Simulation summary

Crystal, Symmetry, Case, Method, Result
Fe3Co3Ni2, Pmmm, at 2 GPa, PBEsol, theoretical Eg 0.00 eV
SnGe₅N₈, R3̄m, -, HSE06@PBE, theoretical Eg 2.17 eV
Si₇C₄Ge₃, R3m, -, PBE+D2, DOS near EF (about ±0.4 eV) 0.252 states/eV per atom
Ho2Co2Si, Fdd2, -, PBE, enthalpy of formation -0.52 eV/atom
Al₄O₅, Cmcm, external pressure of 2.5 GPa, PBEsol, cell parameter a 2.990 Å; b lattice parameter 10.12 Å; c-axis lattice parameter 12.01 Å; calculated density 3.433 g/cm³; mean nearest-neighbour distance 1.818 Å; minimum distance from Al to its nearest neighbors 1.758 Å
Mn₂ZnAl, P4/mmm, -, PBEsol, cell parameter a 2.709 Å; c-axis lattice parameter 6.945 Å; calculated density 6.589 g/cm³; mean nearest-neighbour distance 2.584 Å
ScInGa₂O₆, R3, ε_biax = +2% in the (0001) plane, PBE, elastic strain energy 9.602 meV per atom; mean in-plane stress (negative in compression) 6.934 GPa; directionally averaged hole effective mass (harmonic mean) 2.869 m_e
Ba₂BiNbO₆, P4/mmm, constrained to the Sr₂BiNbO₆ lattice, PBE, mean nearest-neighbour distance 2.246 Å; average of the 12 shortest interatomic distances from the Ba site 3.023 Å